PET-OMat-S (machine-learned potential) gives Ta9VMo6 [No. 8] (near pair) a pair interaction energy (negative = attractive) of -0.056 eV.
rev-vdW-DF2 gives La3Rh18Ga2Si10 [C2] (middle pair) (remark: doubtful: it includes the strain energy of another functional's geometry) a pair interaction energy (negative = attractive) of 0.012 eV.
SevenNet-0 (machine-learned potential) gives TiIn7As5Sb3 [No. 8] (near pair) (remark: doubtful: the cells may differ in a second way, such as a distortion that only some of them made, so their differences needn't come from the stated change) a pair interaction energy (negative = attractive) of -0.191 eV.
DFT-HSE06 predicts that Mn3Al9Ga [Cc] (far pair) (remark: doubtful: it includes the strain energy of another functional's geometry) has a pair interaction energy (negative = attractive) of 0.043 eV.
MACE-MPA-0 (machine-learned potential) predicts that Pb8Sn4S9BrSe2 [No. 8] (pair in the far arrangement) (remark: doubtful: it includes the strain energy of another functional's geometry) has a pair interaction energy (negative = attractive) of 0.072 eV.
DFT-HSE06 predicts that ScCu5Ga6Si [No. 8] (near pair) (remark: doubtful: it includes the strain energy of another functional's geometry) has a pair interaction energy (negative = attractive) of 0.118 eV.
DFT-PBEsol predicts that SrMo8C9 [R3m] (far pair) (remark: doubtful: the cell, or its vacuum, may be too small for this result) has a pair interaction energy (negative = attractive) of -0.708 eV.
TPSS gives Al7GeC4O4 [No. 160] (middle dopant–dopant configuration) (remark: doubtful: it includes the strain energy of another functional's geometry) a pair interaction energy (negative = attractive) of -1.113 eV.
CHGNet 0.3.0 (machine-learned potential) gives Ta2Fe7NiRh2 [No. 6] (pair in the far arrangement) a pair interaction energy (negative = attractive) of -0.010 eV.
vdW-DF3-opt1 gives B24C5As [No. 1] (near pair) (remark: doubtful: it includes the strain energy of another functional's geometry) a pair interaction energy (negative = attractive) of 0.557 eV.
DFT-PBEsol gives Pt8GaCu7 [C2/m] (close pair) (remark: doubtful) a pair interaction energy (negative = attractive) of 0.081 eV.
DFT-HSE06 gives Ti4Si2CdSb5 [No. 38] (middle dopant–dopant configuration) (remark: doubtful: it includes the strain energy of another functional's geometry) a pair interaction energy (negative = attractive) of 0.291 eV.